Crystal; Symmetry; Method; Mean atomic volume [Å³/atom]
AlSiCN; P3m1; r2SCAN+rVV10; 10.3
Ta4Ni2Rh7Pt7; P4/mmm; DFT (r2SCAN); 14.5